According to r2SCAN, CaTaNbO6 (space group #163) has a m_e* in the ab plane of 4.7 m_0 and an electron effective mass along c of 8.6 m_0.

At the r2SCAN+rVV10 level, C12H13O9Rb (space group P-1) shows a conduction-band effective mass at 12° from [10−1] of 4.0 m_0 and a conduction-band effective mass at 6° from [101] of 25 m_0.

According to r2SCAN+rVV10, C15H18N2O4 (space group #2) has an effective mass of electrons at an angle of 8° to the normal of the ab plane of 2.5 m_0, an electron effective mass m_e* (7° off the b-axis) of 11 m_0 and an electron effective mass at 3° from the normal to the bc plane of 41 m_0.

According to r2SCAN+rVV10, Ca2AcPaSb4 (space group #10) has a conduction-band effective mass at 4° from [101] of 0.52 m_0, an electron effective mass along the b axis of 0.63 m_0 and a conduction-band effective mass at 2° from [10−1] of 3.2 m_0.